We ran rev-vdW-DF2 with spin-orbit coupling on the PtS2/Al2Te3 heterobilayer with polar α-In2Se3-type Al2Te3 (2×2 top layer, 30° interlayer rotation, √3×√3 polar bottom layer strained to fit, its intrinsic dipole pointing away from PtS2 above its sixfold side) (remark: not checked against measurements) and found that its conduction band offset of PtS2 relative to the polar layer is 0.315 eV and its conduction band minimum of PtS2 relative to the vacuum level below the polar layer is -3.325 eV. We ran PBE0-D3(BJ)//ωB97X-D3(BJ) on the gas-phase dissociation RhCp(vtms) → Rh(vtms) + Cp (vtms: vinyltrimethylsilane) (remark: not checked against measurements) and found that its 0 K bond dissociation energy is 3.50 eV. We ran r2SCAN+rVV10 on rescaled rev-vdW-DF2 geometries on the Zn_Ni defect 4.3 Å beneath the Al-terminated (100) surface of NiAl (remark: the same calculation in rev-vdW-DF2 missed its lab check on pure metals; the clean slab may be magnetic) and found that its Zn-on-Ni substitutional formation energy E_form with chemical potentials from the elemental solids (Ni ferromagnetic) is 1.57 eV. When WCl5 at the θ-TaN(0001) surface, fully NH-terminated on the next N sites (non-dissociative adsorption, θ = 1.12 nm⁻²) is calculated with rev-vdW-DF2 (remark: not checked against measurements; an idealized termination), the binding energy to the surface (negative if bound) is -1.17 eV. We ran r2SCAN-D4//ωB97X-D3(BJ) on the gas-phase dissociative ionization e⁻ + HfH(NMe2) → HfH + NMe2⁺ (rearranged) + 2 e⁻ (remark: not checked against measurements; the spin-orbit correction may lower a closed shell slightly too much) and found that its thermochemical onset at 0 K is 10.00 eV. We ran r2SCAN on a vacant O site with 2 N occupying 2 adjacent O sites, near the amorphous Al2O3/amorphous SiO2 interface (distance from interface 1 into the amorphous Al2O3: 1.2 Å) (remark: one site in one model; a metastable level in HSE06; includes a wider rearrangement of the stack; an unsure charge correction; the same calculation in HSE06 missed its lab check) and found that its -3/-4 trap level above the valence band edge of amorphous Al2O3 is 1.87 eV. We ran optB88-vdW//rev-vdW-DF2 on CH2CC on the (100) surface of iridium (remark: the same calculation in rev-vdW-DF2 missed its lab check) and found that its formation energy (reference species: CH4(g), H2(g)) is 2.60 eV. When a C–Be defect pair (C_As–Be_B) in c-BAs (ground-state structure at each charge state q) is calculated with HSE06 (remark: a charge isn't stable at this strain; not checked against measurements), the defect level (0/-1) above Ev with +2% biaxial strain in the (001) plane, in the energetically preferred orientation is -0.031 eV.